DFT results

Crystal, System, Theory, Mean S–Ru bond distance between adsorbate and surface [Å], Mean Bader charge of the largest adsorbed fragment of a molecule [e], "Inhibitor-induced change in the dipole moment of the cell, relative to the uninhibited surface, positive if its positive end points away from the surface [e Å]"
pristine Ru(0001), "inhibitor layer of methanethiol (bound by MeSH → CH3S* + ½ H2), lateral cell area 1.57 nm², 0.6 molecules per square nanometre", r2SCAN+rVV10, 2.29, -0.25, 0.47